Calculated properties

With r2SCAN ΔSCF, we obtain for an In atom (neighbours O at 2.01, 2.09, 2.13, 2.14 and 2.32 Å; nearest metal In at 3.13 Å; 2.61 Å from the defect) at interstitial H (charge +1; as a hydroxyl; nearest metals Zn at 2.6 Å, In at 2.6 Å, In at 2.7 Å, In at 2.7 Å and In at 2.8 Å) in amorphous In-Ga-Zn oxide (In:Ga:Zn = 5:1:3) (remark: not checked against measurements; a learned potential made the glass; without the cell's charged background, about 0.2 eV higher per unit of positive charge) an In 3d core-level binding energy shift relative to the In average in the defect-free film of 0.20 eV.
With ωB97M-V/C-PCM//B3LYP-D4, we obtain for the aqueous cleavage of the Ga-O bond of Ga(OH)2(H2O)-OZn(OH)(H2O)2 (a cluster model of an oxide of In, Ga, Zn or Sn, such as IGZO or ITO) by H2O2 (keeping its O-O bond) (3 additional explicit waters, etchant concentration 1 mol/L, via initial coordination of the entering group to the metal) (remark: this method missed its lab check; the metal has fewer neighbors than in many solids, so may react far more easily than its film; the metal may hold too few waters; ωB97M-V's barriers on metals are below measured ones; forms with a further bridge, which can be much lower, were left out) a log10 of the pseudo-first-order Eyring rate constant per bond in s⁻¹ at 25 °C and 1 mol/L etchant of 5.3.
With HSE06 on r2SCAN+rVV10 geometries, we obtain for polar Pca2₁ HfO₂ containing Gd on 6.25% of cation sites together with compensating O-site vacancies on 1.56% of O sites ((111) thin film, in-plane biaxial strain -2%, one Hf₃₀Gd₂O₆₃ quasirandom supercell, homogeneous ferroelectric switching along the polar/spacer layer-exchange path) (remark: not checked against measurements) a polarisation switching barrier of 51.2 meV per formula unit.
With PBEsol, we obtain for the band of the antisymmetric deformation of CH3 bonded to N (4 modes per cell) at the reacting site after the step SiMe3(NMe2) → SiMe3* + NMe2* on clean β-Si₃N₄(0001) slab (lateral cell size 1.5 nm²) (remark: not checked against measurements; the product may have lower forms; rough, from few k-points) an IR intensity per cell summed over both in-plane directions of 87 km/mol.
With r2SCAN + T-matrix and Boltzmann transport, we obtain for a Mo-on-Ga substitution in beta-gallium oxide (fourfold-coordinated Ga site, charge +1, 2 unpaired electrons, without scattering by free carriers, 1×10²⁰ defects per cm³) (remark: this method missed its lab check on dopants that give free carriers; the defect's scattering is probably a little low; leaves out scattering by the defect's spin or reorientation) an average rate of phonon scattering by defects at 1.5 THz from bond-stiffness changes alone of 35 ns⁻¹, an average rate of phonon scattering by defects at 2 THz from bond-stiffness changes alone of 150 ns⁻¹, an average rate of phonon scattering by defects at 3 THz from bond-stiffness changes alone of 81 ns⁻¹, an average rate of phonon scattering by defects at 4 THz from bond-stiffness changes alone of 50 ns⁻¹ and an average rate of phonon scattering by defects at 6 THz from bond-stiffness changes alone of 43 ns⁻¹.
With RPBE//rev-vdW-DF2, we obtain for the CH₃NH adsorbate on Pt(111) (remark: the same calculation in rev-vdW-DF2 missed its lab check) an E_form (ref. CH₄(g), NH₃(g), H₂(g)) of 1.55 eV.
With r2SCAN, we obtain for an O atom (neighbours Ga at 1.80 Å (which has 3 O), Ga at 1.81 Å (4 O); 3.23 Å from the defect) at an O vacancy holding one H (charge 0; as H on metal; the missing O was bonded to 2 In, 1 Ga and 1 Zn; nearest metals In at 2.0 Å, Zn at 2.2 Å, Ga at 2.4 Å, In at 2.9 Å and Ga at 3.5 Å) in amorphous In-Ga-Zn oxide (In:Ga:Zn = 2:3:1) (remark: a learned potential made the glass; it may ionize in a larger cell; this form is never the stable one in HSE06) a local s spin magnetization inside the PAW sphere of 0.003 electrons and a n_p↑ − n_p↓ within the atomic PAW sphere of 0.049 electrons.
With PBEsol, we obtain for the band of the C-O stretch of O bonded to C and Hf (mixed with the Si-O stretch of O bonded to Hf and Si; the lower in wavenumber of 2 such; one mode per cell) at the reacting site after the step O-HfCl3* + iPrOH → O-HfCl2(OiPr)* + HCl (earlier: HfCl4 binds at O-H and loses Cl as HCl) on SiO₂(101) (α-cristobalite, 4.9 single silanols/nm²) (lateral cell size 1.6 nm²) (remark: such values missed their lab check in r2SCAN+rVV10; another conformer than in r2SCAN+rVV10; the product may have lower forms) an ω_harm of 1012 cm^-1.
Calculations on an O atom (bonded to 1 In and 3 Zn at 1.85 to 2.13 Å) in a-InGaZnO₄ (cooling rate 3 K/ps) (undefected host, quenched structure no. 6) with r2SCAN with semicore states (remark: such values missed their lab check; a learned potential made the glass; the sign means little, as η is near 1) yield a ¹⁷O quadrupole coupling C_Q (eQV_zz/h) of 2.64 MHz.
With r2SCAN molecular dynamics, we obtain for the recoil ejection of SiH from the surface of Si₀.₅Ge₀.₅(100)-(2×1):H, one H per dimer atom, with an added O areal density of 1.6 nm⁻² (single trajectory, 11.69 eV kick to the whole SiH group along the outward normal (2 Si-Ge and 1 Si-O surface bonds, Si 1.36 Å below the topmost atom), 1.22 nm² surface cell at 0 K) a perpendicular kinetic energy E_⊥ of SiH at 6.11 fs of 10.46 eV, a perpendicular kinetic energy E_⊥ of SiH at 12.92 fs of 7.54 eV, a perpendicular kinetic energy E_⊥ of SiH at 19.96 fs of 5.18 eV, a perpendicular kinetic energy E_⊥ of SiH at 30.08 fs of 3.22 eV, a perpendicular kinetic energy E_⊥ of SiH at 42.14 fs of 2.05 eV and a perpendicular kinetic energy E_⊥ of SiH at 56.86 fs of 1.42 eV.
With DD-PBE0, we obtain for interstitial hydrogen in amorphous tin zinc oxide (Sn:Zn = 2:1) (averaged over sites) (remark: a learned potential made the glass; not checked against measurements) a lowest one-hop O–O proton transfer barrier, q = +1 of 0.62 eV.
With B2GP-PLYP-D3(BJ)//ωB97X-D3(BJ), we obtain for the gas-phase dissociative ionization e⁻ + V(OH)(OEt)3 → V(OEt)3⁺ + OH + 2 e⁻ (remark: not checked against measurements) a thermochemical onset at 0 K of 10.17 eV.
With r2SCAN, we obtain for the recoil ejection of H from the surface of (110)-oriented molybdenum with 3.6 × 10¹⁴ hydrogen atoms/cm² added to its bare surface (H recoil perpendicular to and away from the surface, outermost site, 3 H–Mo surface bonds, cell area 0.84 nm², 0 K) a ⟨d(H-Mo)⟩ to the surface before the kick of 2.00 Å, a q_Bader of the kicked H (before the kick) of -0.45 e and an average Bader charge on the bonded Mo neighbours prior to recoil of 0.08 e.
Calculations on a Mo atom (bonded to 2 O and 2 Cl, and to O of the surface) of intact adsorbed MoO2Cl2 on aminated m-HfO₂(001) (3.8 μ-NH₂ nm⁻², 3.8 μ-OH nm⁻²) (coverage = 0.95/nm2) with HSE06 ΔSCF on r2SCAN+rVV10 geometries (remark: not checked against measurements; the surface is metastable, as it has a lower form; less sure, as electrons probably drifted into a level that the hole pulls down; less sure for a transition metal in a compound) yield a chemical shift of the molybdenum 3d5/2 binding energy relative to Mo with 2 O and 2 Cl neighbours in MoO₂Cl₂ vapour of -2.65 eV.
Calculations on Sc-substituted Pbca HfO₂ (antipolar orthorhombic), Sc/(all cations) = 12.5%, compensating O vacancy site fraction = 3.12% (polar-phase (001) in-plane lattice, ε_∥ = +2%, this phase in its lowest-energy epitaxial orientation, single quasirandom Hf₂₈Sc₄O₆₂ supercell) with r2SCAN+rVV10 (remark: not checked against measurements) yield a film energy relative to the polar orthorhombic phase (Pca2_1) film of -23.8 meV per formula unit.
Calculations on Sn substituting for Al at the Σ3 (111)[1-10] symmetric tilt grain boundary in CsCl-type RuAl (1.62 solute atoms per nm²) with r2SCAN + Landauer transport (remark: this method missed its lab check on pure metals' clean boundaries; may not be converged) yield an impurity-induced excess boundary resistance (resistance × area) of -0.19 fΩ m², an area-specific resistance of 1.31 fΩ m², an average electron reflection coefficient of 64.6 % and a Landauer conductance divided by cross-sectional area of 0.4915 ×10¹⁵ S/m².
With r2SCAN+rVV10 with HSE06 band edges, we obtain for Ir on Cd's site in Mg3CdTe4 in P-43m (an ordered alloy) (remark: a charge may not be stable) a q_max (stable charge states) of 2 e.
Calculations on a Pd-on-Al substitution in GaAlSb₂ in P4̄m2 (atomically ordered alloy) with r2SCAN+rVV10 (remark: the spin is unsure) yield a number of unpaired spins in charge state 0 of 1, a number of unpaired spins in charge state -1 of 2, a number of unpaired spins in charge state -2 of 1, a μ_Pd in the PAW sphere at defect charge state q = 0 of 0.23 Bohr magnetons, a μ_Pd in the PAW sphere at defect charge state q = -1 of 0.44 Bohr magnetons and a μ_Pd in the PAW sphere at defect charge state q = -2 of 0.23 Bohr magnetons.
With PBEsol on r2SCAN geometries, we obtain for an Ag-on-vanadium substitution in V₂N (divanadium nitride) in P3̄1m (remark: not checked against measurements) a heat of solution of silver (references: bulk Ag and bulk V) of 4.31 eV.
Calculations on interstitial H in amorphous In-La oxide (In:La = 5:1) (mean over sites) with r2SCAN (remark: a learned potential made the glass; not checked against measurements) yield a lowest one-hop O–O proton transfer barrier, q = +1 of 0.63 eV and a lowest barrier for a single H hop between metal atoms, charge state -1 of 0.57 eV.
Calculations on the aqueous cleavage of the Ge-Si bond of GeH2(SiH3)-SiH3 (a cluster model of SiGe) by F⁻ (6 further explicit waters, etchant at 1 mol/L, direct path with no adduct) with r2SCAN-D4/SMD//B3LYP-D4 (remark: this method missed its lab check) yield a ΔG(separated reactants → reactant complex) at 25 °C of 21.1 kJ/mol, a ΔG_INT1 vs. separate reactants (broken bond, new group on the central atom, 25 °C) of 166.5 kJ/mol, a G(INT2) − G(separated reactants) at 25 °C (bond broken, new group on the center) of 161.8 kJ/mol, a G_rel of the 3rd TS (H transfer, T = 25 °C, zero at separated reactants) of 155.7 kJ/mol and a Gibbs free energy of the product complex relative to the separated reactants at 25 °C of 53.1 kJ/mol.
Calculations on a Zn atom (bonded to 4 O; 3.98 Å from the defect) at an O vacancy holding one H (charge +1; as H on metal; the missing O was bonded to 4 Zn; nearest metals Zn at 1.7 Å, Zn at 1.9 Å, Zn at 2.1 Å, Zn at 2.4 Å and Zn at 3.4 Å) in amorphous GaZnO_x (Ga/Zn = 1/2) with r2SCAN (remark: such values missed their lab check; a learned potential made the glass) yield a ⁶⁷Zn quadrupole coupling constant (C_Q) of 34.5 MHz and a quadrupolar asymmetry parameter η_Q of 0.29.
With a mean-field microkinetic model on r2SCAN+rVV10//rev-vdW-DF2 (worse than guessing on published processes), we obtain for thermal ALD of Rh on Rh(211) from [RhCl(CO)2]2, then SiH4 (doses: 10 Pa for 2 s then 100 Pa for 10 s, with 5 s purges) (remark: this model missed its lab check; every site acts as a step edge in the model; the model has no sink for the precursor's carbon, so any that stays limits growth; some by-products' volatility is assumed; saturation is unsure, as dense layers rebuild the surface; the slab's lower magnetic state isn't used; unlimited, CVD-like growth from an endless supply of gas) a net growth per cycle of rhodium at a deposition temperature of 400 °C of 420 atoms/nm².
Calculations on polar orthorhombic (Pca21) HfO2 with Y on 6.25% of the cation sites and compensating vacancies on 1.56% of the O sites (clamped to the polar phase's (001) plane at +1% biaxial strain, in its own lowest orientation, one quasi-random Hf30Y2O63 cell) with PBEsol (remark: not checked against measurements) yield a theoretical band gap E_g (counting any defect levels) of 3.45 eV.